DFT results

* PdGeS (Pca2₁), -0.75% (010) biaxial strain: DFT (PBEsol) photon energy at which the absorption coefficient reaches 10 μm⁻¹ 0.958 eV, 589 nm reflectivity 54.79 %, refractive index at 589 nm 4.898, optical constant k at λ = 589 nm 2.924, refractive index at 193 nm 1.448, optical constant k at λ = 193 nm 1.819